Calculated properties

Within PBEsol, a Sr-for-Cs substitution (Sr_Cs) in Cs2Ge3Te5 (space group C2/m) (on 1 of 6 sublattice sites) is found to have an energy of substitution of -0.80 eV.

Within PBEsol, ScSrSb (space group P4/nmm) (remark: without LO-TO splitting) is found to have a maximum zone-center phonon frequency (no LO-TO splitting) of 228 1/cm.

Within PBEsol, a neutral Te vacancy (V_Te) (7-fold site) in K3SiTe3 (space group C2/m) (28-atom supercell, elemental reference states) is found to have an E_form of 1.87 eV.

Mn2GeI6 (space group P-31m) was studied in rVV10 (remark: not the ground state), where its c44 equals 6.88 GPa, its highest spin moment of any atom equals 4.517 Bohr magnetons and its ν (Hill average) equals 0.287.